elementary step IrCl(CO)3* + O* ⟶ IrCl(CO)2* + CO2* on O-precovered Ir(111) at 7.8 O per nm², 1.03 nm² surface supercell by harmonic transition-state theory on optB88-vdW//rev-vdW-DF2 (remark: the same calculation in rev-vdW-DF2 missed its lab check on clean surfaces' barriers; the barrier may be too high, as the path starts above the reactants' lowest state; the layer rearranges into a higher form than its reference, and a lower one may exist; the barrier may be too low, as DFT didn't follow the whole path; a lower path may have been missed; DFT didn't follow the whole path; may be too fast, as any rise to the separated fragments isn't counted) -> common logarithm of the rate constant of the forward reaction in s⁻¹ per site, at 200 °C and unit coverages 1.5, common logarithm of the rate constant of the forward reaction in s⁻¹ per site, at 300 °C and unit coverages 3.6, common logarithm of the rate constant of the forward reaction in s⁻¹ per site, at 400 °C and unit coverages 5.0
the reaction MoO2(acac)2* → MoO(acac)2* + O* on Mo(321) precovered with 7.8 H per nm², 1.67 nm² cell, acac: acetylacetonate by harmonic transition-state theory on r²SCAN+rVV10//rev-vdW-DF2 (remark: the same calculation in rev-vdW-DF2 missed its lab check on clean surfaces' barriers; the barrier may be far too high, as the path may not begin at the reactant's lowest pose; no saddle was found on the path; may be too fast, as any rise to the separated fragments isn't counted) -> log10 k_fwd (s⁻¹) at 200 °C 1.7, log10 k_fwd (s⁻¹) at 300 °C 3.8, log10 k_fwd (s⁻¹) at 400 °C 5.3, decadic logarithm of the reactive sticking coefficient at 300 °C in the absence of blocking by the layer 0.0
loss of the P(CH3)3 ligand from adsorbed Cu(P(CH3)3), leaving Cu* and P(CH3)3* on Al/Cu-terminated θ-CuAl2(101) by harmonic transition-state theory on optB88-vdW//rev-vdW-DF2 (remark: the same calculation in rev-vdW-DF2 missed its lab check on barriers) -> log10 k_fwd (s⁻¹) at 200 °C 5.1, log10 k_fwd (s⁻¹) at 300 °C 6.4, log10 k_fwd (s⁻¹) at 400 °C 7.3, log10 of the reverse rate coefficient in s⁻¹ per surface site at 300 °C, for unit coverages of the reacting species 9.0
elementary step *Al(CH3CH(CH2)CH3)3Cl → *Al(CH3CH(CH2)CH3)3 + *Cl over the Al-terminated NiAl (100) facet by harmonic transition-state theory on optB88-vdW//rev-vdW-DF2 (remark: the same calculation in rev-vdW-DF2 missed its lab check on barriers; no saddle was found on the path) -> log10 k_fwd (s⁻¹) at 200 °C 8.6, log10 k_fwd (s⁻¹) at 300 °C 9.7, log10 k_fwd (s⁻¹) at 400 °C 10.4, log10 of the reverse rate coefficient in s⁻¹ per surface site at 300 °C, for unit coverages of the reacting species 7.1
dissociation of adsorbed CHCOH into adsorbed CHCO and H on Rh(100) by harmonic transition-state theory on r²SCAN+rVV10//rev-vdW-DF2 (remark: the same calculation in rev-vdW-DF2 missed its lab check on barriers) -> log10 k_fwd (s⁻¹) at 200 °C 3.5, log10 k_fwd (s⁻¹) at 300 °C 5.3, log10 k_fwd (s⁻¹) at 400 °C 6.5, log10 of the reverse rate coefficient in s⁻¹ per surface site at 300 °C, for unit coverages of the reacting species 4.1, log10 of the probability of reaction per surface impingement from the gas at 300 °C 0.0
surface dissociation step CHCCHCHCHC* + * → CCHCHCHCC* + H* on Al/Ru-terminated RuAl(110) by harmonic transition-state theory on r²SCAN+rVV10//rev-vdW-DF2 (remark: the same calculation in rev-vdW-DF2 missed its lab check on barriers; the slab's lower magnetic state isn't used) -> log10 k_fwd (s⁻¹) at 200 °C 4.0, log10 k_fwd (s⁻¹) at 300 °C 5.7, log10 k_fwd (s⁻¹) at 400 °C 6.9, log10 of the reverse rate coefficient in s⁻¹ per surface site at 300 °C, for unit coverages of the reacting species 6.3
Ru(dmbd)(CO)3* → Ru(CH3C(CH2)C(CH2)CH2)(CO)3* + H* on Ru(10-15) with 5.9 CO nm⁻² preadsorbed, 1.69 nm² cell, dmbd: 2,3-dimethylbutadiene by harmonic transition-state theory on optB88-vdW//rev-vdW-DF2 (remark: the same calculation in rev-vdW-DF2 missed its lab check on clean surfaces' barriers; may be too fast, as any rise to the separated fragments isn't counted) -> log10 k_fwd (s⁻¹) at 200 °C 9.5, log10 k_fwd (s⁻¹) at 300 °C 10.0, log10 k_fwd (s⁻¹) at 400 °C 10.4
the reaction Si2Cl6* → 2 SiCl3* on Ni/Si-terminated NiSi(010) (axes b < a < c) by harmonic transition-state theory on r²SCAN+rVV10//rev-vdW-DF2 (remark: the same calculation in rev-vdW-DF2 missed its lab check on barriers; a lower path, on which other bonds change too, may exist; DFT didn't follow the whole path) -> log10 k_fwd (s⁻¹) at 200 °C 9.8, log10 k_fwd (s⁻¹) at 300 °C 10.2, log10 k_fwd (s⁻¹) at 400 °C 10.5, log10 of the reverse rate coefficient in s⁻¹ per surface site at 300 °C, for unit coverages of the reacting species -6.5, log10 of the probability of reaction per surface impingement from the gas at 300 °C -1.6
the reaction Si2Cl6* → SiCl2SiCl3* + Cl* on Si-terminated CoSi2(111) precovered with 3.6 CO per nm², 1.12 nm² cell by harmonic transition-state theory on optB88-vdW//rev-vdW-DF2 (remark: the same calculation in rev-vdW-DF2 missed its lab check on clean surfaces' barriers; may be too fast, as any rise to the separated fragments isn't counted) -> log10 k_fwd (s⁻¹) at 200 °C -0.9, log10 k_fwd (s⁻¹) at 300 °C 1.5, log10 k_fwd (s⁻¹) at 400 °C 3.2, decadic logarithm of the reactive sticking coefficient at 300 °C in the absence of blocking by the layer -8.6
reaction H2* + I* → HI* + H* on Al-terminated D023-ZrAl3(110) by harmonic transition-state theory on rev-vdW-DF2 (remark: this method missed its lab check on barriers) -> common logarithm of the rate constant of the forward reaction in s⁻¹ per site, at 200 °C and unit coverages -5.3, common logarithm of the rate constant of the forward reaction in s⁻¹ per site, at 300 °C and unit coverages -2.7, common logarithm of the rate constant of the forward reaction in s⁻¹ per site, at 400 °C and unit coverages -0.8, log10 of the reverse rate coefficient in s⁻¹ per surface site at 300 °C, for unit coverages of the reacting species 11.5
surface reaction HfI4* + SiI3* → HfI3* + SiI4* on the Si-terminated HfSi(210) surface (axes b < c < a) by harmonic transition-state theory on RPBE//rev-vdW-DF2 (remark: an adsorbate has partly split; close to its periodic image, so may depend on the cell's size; the barrier may be too low, as DFT didn't follow the whole path; a much lower path may exist) -> common logarithm of the rate constant of the forward reaction in s⁻¹ per site, at 200 °C and unit coverages -0.9, common logarithm of the rate constant of the forward reaction in s⁻¹ per site, at 300 °C and unit coverages 1.4, common logarithm of the rate constant of the forward reaction in s⁻¹ per site, at 400 °C and unit coverages 2.9
reaction Al(CH3)* + H* → Al* + CH4* on Al/Cu-terminated η2-CuAl(001) (axes b < c < a) by harmonic transition-state theory on RPBE//rev-vdW-DF2 (remark: a lower minimum lies just before the saddle) -> common logarithm of the rate constant of the forward reaction in s⁻¹ per site, at 200 °C and unit coverages -2.5, common logarithm of the rate constant of the forward reaction in s⁻¹ per site, at 300 °C and unit coverages 0.1, common logarithm of the rate constant of the forward reaction in s⁻¹ per site, at 400 °C and unit coverages 2.0
SiHCH3* dissociation to SiCH3* and H* on Mo/Si-terminated t-MoSi2(110) by harmonic transition-state theory on optB88-vdW//rev-vdW-DF2 (remark: the same calculation in rev-vdW-DF2 missed its lab check on barriers; no saddle was found on the path) -> log10 k_fwd (s⁻¹) at 200 °C 13.0, log10 k_fwd (s⁻¹) at 300 °C 13.1, log10 k_fwd (s⁻¹) at 400 °C 13.1, log10 of the reverse rate coefficient in s⁻¹ per surface site at 300 °C, for unit coverages of the reacting species 12.7